Calculated properties

With LAK, we obtain for a 2D sheet of MnSb$_{2}$F$_{12}$ (space group P-1) (1 layer) a total magnetic moment per atom of 0.33 μ_B/atom. With LDA, we obtain for a 2D sheet of CrSiTeS$_{2}$ (remark: not the ground state) a total magnetic moment per atom of 0.60 μ_B/atom. With r2SCAN+D3(BJ), we obtain for O1-cobalt dioxide a total magnetic moment per atom of 0.33 μ_B/atom. With PBE+D3(BJ), we obtain for VAsBr (space group P3m1) a total magnetic moment per atom of 0.26 μ_B/atom. Calculations on the CrTiSb$_{2}$(10-10) surface (space group P-3m1) (3.5 Å film) with PBEsol (remark: doubtful) yield a total magnetic moment per atom of 0.59 μ_B/atom. Calculations on Co$_{3}$Rh$_{2}$Ir (space group P1) with PBEsol yield a total magnetic moment per atom of 0.94 μ_B/atom. Calculations on a (001) film of PtNi2 (about 12 Å thick ({110} on the underlying cubic axes), with Ru for the outermost Ni) with r²SCAN yield a total magnetic moment per atom of 0.80 μ_B/atom. Calculations on the diiron arsenide(001) surface (space group P4/nmm) (5.8 Å film) with PBEsol yield a total magnetic moment per atom of 1.28 μ_B/atom. Calculations on the (001) surface of MnAs (space group Pnma) (8.9 Å film) with AM05 yield a total magnetic moment per atom of 1.07 μ_B/atom. Calculations on NiCoV$_{2}$Ge$_{2}$ (space group P-4m2) with BLYP yield a total magnetic moment per atom of 0.16 μ_B/atom. With LDA, we obtain for VNiSi (space group F-43m) a total magnetic moment per atom of 0.29 μ_B/atom. With LDA, we obtain for the PdCo(100) surface (space group Pmmn) (6.6 Å film) a total magnetic moment per atom of 1.12 μ_B/atom. Calculations on a 2D sheet of Mn$_{2}$AsPS$_{6}$ with BLYP yield a total magnetic moment per atom of 0.40 μ_B/atom. With PBE, we obtain for the CoMnLi$_{2}$As$_{2}$(001) surface (space group P-4m2) (12.5 Å film) (remark: doubtful) a total magnetic moment per atom of 0.23 μ_B/atom. Calculations on a 2D sheet of ordered CrI$_{2.5}$Br$_{0.5}$ with PBEsol yield a total magnetic moment per atom of 0.75 μ_B/atom. Calculations on the VTiO$_{4}$(100) surface (space group Cmmm) (6.5 Å film) with AM05 yield a total magnetic moment per atom of 0.17 μ_B/atom. With r²SCAN, we obtain for NiCoRu (space group P3m1) a total magnetic moment per atom of 0.92 μ_B/atom. Calculations on the (001) surface of bcc Fe (space group Im-3m) (9.8 Å film) with PBEsol yield a total magnetic moment per atom of 2.41 μ_B/atom. With vdW-DF-C09, we obtain for the AlFeF$_{5}$(100) surface (space group Immm) (7.2 Å film) a total magnetic moment per atom of 0.57 μ_B/atom. With PBE, we obtain for ordered VTa$_{0.5}$Nb$_{0.5}$O$_{4}$ (space group C222) a total magnetic moment per atom of 0.32 μ_B/atom. With r²SCAN, we obtain for the manganese selenide(001) surface (space group Fm-3m) (12.8 Å film) a total magnetic moment per atom of 2.37 μ_B/atom. Calculations on the (101) surface of RhCo2Pt3 (space group P4/mmm) (10.6 Å film) with PBE yield a total magnetic moment per atom of 0.92 μ_B/atom. Calculations on the L12 GaFe$_{3}$(111) surface (8.4 Å film) with r²SCAN yield a total magnetic moment per atom of 1.93 μ_B/atom. With PBE, we obtain for the (110) surface of B2 CoTi (space group Pm-3m) (4.2 Å film) (remark: doubtful) a total magnetic moment per atom of 0.00 μ_B/atom.